DFT results

- ordered In₀.₂₅Ga₀.₇₅Te₀.₂₅Se₀.₇₅ (P3m1), neutral Ga(In) defect, (0001) biaxial strain ε = -0.75% (indexed on the ordered crystal's axes), 32 atoms per cell: PBE+D3(BJ) average outward displacement of the defect's nearest neighbors -0.144 Å, maximum change in position of a host atom 0.174 Å
- ZrNiSi2 (Pmn21), (100) surface, 7.7 Å film: GGA-PBEsol mean distance to the closest neighbouring atom 2.409 Å, extent of the slab's atomic coordinates along the surface normal 6.028 Å, minimum nearest-neighbour distance 2.281 Å
- 1T-PtSe₂, neutral V(Se) defect, 27-atom cell, Pt-rich growth conditions: rev-vdW-DF2 (remark: doubtful: it includes the strain energy of another functional's geometry) formation enthalpy 1.6 eV
- cubic perovskite BaSnO₃, Sr(Ba) defect, 1 out of 7: r²SCAN+D3(BJ) (remark: doubtful: it includes the strain energy of another functional's geometry) energy of substitution 0.0 eV
- NaBeAs (P6₃/mmc): r2SCAN meta-GGA theoretical bandgap 1.7 eV
- ordered Sn₀.₅Ge₀.₅Te (010) (Cm), 10.7 Å thick: GGA-PBEsol surface energy γ 0.4 J/m^2
- ordered W₀.₅Mo₀.₅N (Pmm2), neutral Hᵢ defect, 32 atoms per supercell, pure elements as reference: r2SCAN meta-GGA (remark: doubtful: it includes the strain energy of another functional's geometry) formation enthalpy 1.4 eV
- CoPt (001) (Pmma), 18.2 Å thick: AM05 vacuum work function 5.3 eV
- RuNiSi₂ (001) (P2₁), 9.1 Å thick: GGA-PBEsol vacuum work function 4.5 eV
- GeSi₅C₅Sn (P3m1), Ga(Si) defect (site 1 of 5), 1 out of 20: GGA-PBE lattice constant a 3.273 Å, c lattice constant 16.79 Å, average distance from the dopant site to its 4 nearest neighbors 2.070 Å, atomic volume change ΔΩ/Ω0 1.052 %
- SnSiGe2 (P1), neutral Si vacancy (site 2 of 3), 24-atom cell, from the pure elements: r2SCAN meta-GGA (remark: doubtful: it includes the strain energy of another functional's geometry) formation enthalpy 1.6 eV
- CuZnSe₂ (R3m), In(Cu) defect, 1 out of 7: MACE-MPA-0 (machine-learned potential) energy of substitution -1.5 eV